r2SCAN + SOC predicts that electrons in Al2Ge2Sr (P-3m1) (remark: The undoped crystal's own electrons and holes change the coefficient by 10 μV/K or more up to 10²⁰ per cm³ at 300 K, up to 10²⁰ at 600 K and up to 10²⁰ at 900 K, and the second set's often at heavier doping and lower temperature too. Those values hang on the overlap, and on giving electrons and holes the same relaxation time. r2SCAN can close a real gap. HSE06 gives these bands no gap) has a Seebeck coefficient at 300 K (doping 1e+18 per cm³) of -55 μV/K, a Seebeck coefficient at 300 K (doping 1e+19 per cm³) of -58 μV/K, a Seebeck coefficient at 300 K (doping 1e+20 per cm³) of -68 μV/K and a Seebeck coefficient at 300 K (doping 1e+21 per cm³) of -31 μV/K.